Computed values

We ran r2SCAN+rVV10 on Ba2TmPaS6 [P21/c, No. 14] and found that its conduction-band density-of-states effective mass is 22 m0, its effective conduction band density of states (300 K) is 2.5e+21 cm^-3, its spacing of the two lowest CBs is 0.00 eV, its hole eff. mass is 3.5 m0, its hole DOS effective mass is 8.5 m0 and its effective density of states at the valence band edge at room temperature is 6.2e+20 cm^-3. When SrCa3Br8 [R-3m, No. 166] is calculated with r2SCAN+rVV10, the conduction-band density-of-states effective mass is 1.4 m0, the effective conduction band density of states (300 K) is 4e+19 cm^-3, the spacing of the two lowest CBs is 0.00 eV, the hole eff. mass is 1.2 m0, the hole DOS effective mass is 1.4 m0 and the effective density of states at the valence band edge at room temperature is 4.1e+19 cm^-3. When C18H18CuN8O16 [P-1, No. 2] is calculated with r2SCAN+rVV10, the conduction-band density-of-states effective mass is 9.6 m0, the effective conduction band density of states (300 K) is 7.4e+20 cm^-3, the energy offset of the next same-spin conduction band is 0.29 eV, the energy of the opposite-spin conduction band minimum above the CBM is 0.30 eV, the hole eff. mass is 5.9 m0 and the hole DOS effective mass is 3.2 m0. When RbNaY2F8 [Pmmm, No. 47] is calculated with r²SCAN, the conduction-band density-of-states effective mass is 0.64 m0, the effective conduction band density of states (300 K) is 1.3e+19 cm^-3, the spacing of the two lowest CBs is 0.50 eV, the hole eff. mass is 3.7 m0, the hole DOS effective mass is 5.1 m0 and the effective density of states at the valence band edge at room temperature is 2.9e+20 cm^-3. When BaSr3S4 [P4/mmm, No. 123] is calculated with r2SCAN+rVV10, the conduction-band density-of-states effective mass is 0.66 m0, the effective conduction band density of states (300 K) is 1.3e+19 cm^-3, the spacing of the two lowest CBs is 0.00 eV, the hole eff. mass is 0.84 m0, the hole DOS effective mass is 2.2 m0 and the effective density of states at the valence band edge at room temperature is 7.9e+19 cm^-3. When KSr3BiO6 [R-3c, No. 167] is calculated with r²SCAN, the conduction-band density-of-states effective mass is 0.48 m0, the effective conduction band density of states (300 K) is 8.3e+18 cm^-3, the spacing of the two lowest CBs is 0.84 eV, the hole eff. mass is 4.4 m0, the hole DOS effective mass is 7.5 m0 and the effective density of states at the valence band edge at room temperature is 5.2e+20 cm^-3. When Pd2Cm2O7 [Fd-3m] is calculated with r²SCAN, the conduction-band density-of-states effective mass is 1.4 m0, the effective conduction band density of states (300 K) is 4.3e+19 cm^-3, the energy offset of the next same-spin conduction band is 0.00 eV, the hole eff. mass is 1.9 m0, the hole DOS effective mass is 2.3 m0 and the effective density of states at the valence band edge at room temperature is 9e+19 cm^-3. When Co2F5 [P-1] is calculated with r2SCAN+U, the conduction-band density-of-states effective mass is 6.5 m0, the effective conduction band density of states (300 K) is 4.1e+20 cm^-3, the energy offset of the next same-spin conduction band is 0.02 eV, the energy of the opposite-spin conduction band minimum above the CBM is 3.06 eV, the hole eff. mass is 38 m0 and the hole DOS effective mass is 17 m0. We ran r²SCAN on Cu2Pt3O8 [P-1] and found that its conduction-band density-of-states effective mass is 12 m0, its effective conduction band density of states (300 K) is 1.1e+21 cm^-3, its energy offset of the next same-spin conduction band is 1.09 eV, its hole eff. mass is 4.0 m0, its hole DOS effective mass is 6.2 m0 and its effective density of states at the valence band edge at room temperature is 3.9e+20 cm^-3. We ran r²SCAN on Ti2O(AsO4)2·H2O [C2, No. 5] and found that its conduction-band density-of-states effective mass is 11 m0, its effective conduction band density of states (300 K) is 9.6e+20 cm^-3, its spacing of the two lowest CBs is 0.01 eV, its hole eff. mass is 4.2 m0, its hole DOS effective mass is 8.8 m0 and its effective density of states at the valence band edge at room temperature is 6.6e+20 cm^-3. We ran r2SCAN+rVV10 on Na3Sr2EuBiP2 [Amm2, No. 38] and found that its conduction-band density-of-states effective mass is 0.19 m0, its effective conduction band density of states (300 K) is 2e+18 cm^-3, its energy offset of the next same-spin conduction band is 0.43 eV, its energy of the opposite-spin conduction band minimum above the CBM is 0.27 eV, its hole eff. mass is 8.1 m0 and its hole DOS effective mass is 5.4 m0. When Zr3TiSe8 [R-3m] is calculated with r2SCAN+rVV10, the conduction-band density-of-states effective mass is 0.71 m0, the effective conduction band density of states (300 K) is 1.5e+19 cm^-3, the spacing of the two lowest CBs is 0.05 eV, the hole eff. mass is 0.30 m0, the hole DOS effective mass is 0.78 m0 and the effective density of states at the valence band edge at room temperature is 1.7e+19 cm^-3. When Li2ZrN2 [P-3m1, No. 164] is calculated with r²SCAN, the conduction-band density-of-states effective mass is 2.8 m0, the effective conduction band density of states (300 K) is 1.2e+20 cm^-3, the spacing of the two lowest CBs is 2.60 eV, the hole eff. mass is 0.62 m0, the hole DOS effective mass is 1.4 m0 and the effective density of states at the valence band edge at room temperature is 4.2e+19 cm^-3. We ran r²SCAN on LuCuO2 [P63/mmc, No. 194] and found that its conduction-band density-of-states effective mass is 0.72 m0, its effective conduction band density of states (300 K) is 1.5e+19 cm^-3, its spacing of the two lowest CBs is 1.04 eV, its hole eff. mass is 3.4 m0, its hole DOS effective mass is 15 m0 and its effective density of states at the valence band edge at room temperature is 1.4e+21 cm^-3. When K3Ta2S11 [C2/c] is calculated with r2SCAN+rVV10, the conduction-band density-of-states effective mass is 5.8 m0, the effective conduction band density of states (300 K) is 3.5e+20 cm^-3, the spacing of the two lowest CBs is 0.00 eV, the hole eff. mass is 23 m0, the hole DOS effective mass is 8.6 m0 and the effective density of states at the valence band edge at room temperature is 6.3e+20 cm^-3. When C5H6O7U [P21, No. 4] is calculated with r2SCAN+rVV10, the conduction-band density-of-states effective mass is 27 m0, the effective conduction band density of states (300 K) is 3.6e+21 cm^-3, the spacing of the two lowest CBs is 0.00 eV, the hole eff. mass is 15 m0, the in-plane hole effective mass is 12 m0 and the hole DOS effective mass is 14 m0. We ran r²SCAN on BaSO4 [P21/c, No. 14] and found that its conduction-band density-of-states effective mass is 0.50 m0, its effective conduction band density of states (300 K) is 8.8e+18 cm^-3, its spacing of the two lowest CBs is 0.48 eV, its hole eff. mass is 11 m0, its hole DOS effective mass is 18 m0 and its effective density of states at the valence band edge at room temperature is 2e+21 cm^-3. We ran r2SCAN+rVV10 on Fr2ReCl6 [Fm-3m, No. 225] and found that its conduction-band density-of-states effective mass is 3.6 m0, its effective conduction band density of states (300 K) is 1.7e+20 cm^-3, its energy offset of the next same-spin conduction band is 0.06 eV, its hole eff. mass is 4.1 m0, its hole DOS effective mass is 4.9 m0 and its effective density of states at the valence band edge at room temperature is 2.7e+20 cm^-3. When Na2Mn(PO4)F [P21/c] is calculated with r2SCAN+U, the conduction-band density-of-states effective mass is 0.50 m0, the effective conduction band density of states (300 K) is 9e+18 cm^-3, the energy offset of the next same-spin conduction band is 0.91 eV, the hole eff. mass is 12 m0, the hole DOS effective mass is 10 m0 and the effective density of states at the valence band edge at room temperature is 8.2e+20 cm^-3. We ran r²SCAN on Na6CaO4 [P63mc, No. 186] and found that its conduction-band density-of-states effective mass is 0.42 m0, its effective conduction band density of states (300 K) is 6.8e+18 cm^-3, its spacing of the two lowest CBs is 2.63 eV, its hole eff. mass is 13 m0, its hole DOS effective mass is 23 m0 and its effective density of states at the valence band edge at room temperature is 2.8e+21 cm^-3. When C10H14Cl2CoN2O2 [P-1, No. 2] is calculated with r2SCAN+rVV10, the conduction-band density-of-states effective mass is 18 m0, the effective conduction band density of states (300 K) is 1.9e+21 cm^-3, the energy offset of the next same-spin conduction band is 1.08 eV, the hole eff. mass is 45 m0, the hole DOS effective mass is 14 m0 and the effective density of states at the valence band edge at room temperature is 1.4e+21 cm^-3. When C3H10ClNO3 [P212121, No. 19] is calculated with r2SCAN+rVV10, the conduction-band density-of-states effective mass is 5.9 m0, the effective conduction band density of states (300 K) is 3.6e+20 cm^-3, the spacing of the two lowest CBs is 0.00 eV, the hole eff. mass is 9.5 m0, the hole DOS effective mass is 11 m0 and the effective density of states at the valence band edge at room temperature is 8.8e+20 cm^-3. We ran r2SCAN+rVV10 on Rb2TiSb2 [Ibam] and found that its conduction-band density-of-states effective mass is 4.1 m0, its effective conduction band density of states (300 K) is 2.1e+20 cm^-3, its spacing of the two lowest CBs is 0.00 eV, its hole eff. mass is 0.42 m0, its hole DOS effective mass is 1.2 m0 and its effective density of states at the valence band edge at room temperature is 3.4e+19 cm^-3. When PtTiO4 [I41md, No. 109] is calculated with r²SCAN, the conduction-band density-of-states effective mass is 1.6 m0, the effective conduction band density of states (300 K) is 5.2e+19 cm^-3, the spacing of the two lowest CBs is 0.25 eV, the hole eff. mass is 1.6 m0, the hole DOS effective mass is 2.4 m0 and the effective density of states at the valence band edge at room temperature is 9.2e+19 cm^-3.